According to DFT (PBEsol), Nb substituting for Al at the Σ3 (111)[1-10] symmetric tilt grain boundary in CsCl-type RhAl (one solute atom per 0.61 nm²) (remark: not checked against measurements) has an E_seg,min (from a substitutional site in bulk RhAl, negative if bound) of -0.39 eV.